DFT results

the transition state in the aqueous cleavage of the Ge-Si bond of GeH2(SiH3)-SiH3 (a cluster model of SiGe) by HF (2 further explicit waters, etchant at 1 mol/L, direct path with no adduct; at this point: Ge-F forms, Ge-Si breaks and 3 H transfers) was studied in B3LYP-D4/C-PCM, where its distance between the central Ge and the leaving Si equals 3.116 Å, its unsigned wavenumber of the imaginary mode equals 132 1/cm, its Ge···F distance for the bond being formed equals 1.875 Å and its angle θ between the incipient bond and the bond to the leaving group (LG) equals 166 °.